DFT results

compound; system; theory; remark; s contribution to the local spin moment in the PAW sphere [electrons]; p-orbital spin population in the atom's PAW sphere [electrons]; d spin density integrated over the atom's PAW sphere [electrons]
amorphous InGaZnO4; "Ga atom (neighbours O at 1.79, 1.84 and 1.85 Å; nearest metal Zn at 2.97 Å; 2.17 Å from the defect) at an O vacancy holding one H (charge 0; as H on metal; the missing O was bonded to 2 Ga and 2 Zn; nearest metals Zn at 1.7 Å, Zn at 2.0 Å, Ga at 2.2 Å, Ga at 2.4 Å and Zn at 3.4 Å)"; HSE06 on r2SCAN geometries; "a learned potential made the glass; this form is never the stable one in HSE06"; 0.036; 0.075; 0.021